Calculated properties

[HSE06] Rb2NbO3F, (100) thin film, about 10 Å thick, with K for the outermost Rb: ionization energy = 5.01 eV
[TM] V3Pd2 (I4/mmm, #139), neutral vacancy on the vanadium sublattice (13-fold site), 25-atom cell: density of states within about 0.4 eV of the Fermi level = 0.967 states/eV per atom
[PBEsol+D3(BJ)] In5GaP6 (Cm, #8): theoretical gap between filled and empty levels = 0.560 eV
[BEEF-vdW] (010)-oriented Cd4ZnS5 surface (Imm2, #44), 10.2 Å film (remark: doubtful: it includes the strain energy of another functional's geometry): surface energy = 0.43 J/m2
[r2SCAN+rVV10] chalcopyrite zinc tin diarsenide (I-42d, #122), Ag at the Zn position, 1 in 8: substitution energy = 1.44 eV
[PET-OMat-S (machine-learned potential)] tungsten diarsenide (C2/m, #12), Ir at the W position, 1 in 12: substitution energy = 0.64 eV
[HSE06] (010)-oriented SbGaS2Te surface (Cc, #9), 9.3 Å film: theoretical smallest direct gap = 1.584 eV
[LDA] Pt3Ag4 (R3, #146), neutral Pt antisite on the Ag site (site 1 of 2), 28-atom cell, Ag-rich (remark: doubtful: it includes the strain energy of another functional's geometry): defect formation energy = -0.06 eV